Simulation summary

DFT (r2SCAN) run on LaZnPO in P4/nmm, (100)-plane biaxial strain: +1% finished: m_e* = 0.26 mₑ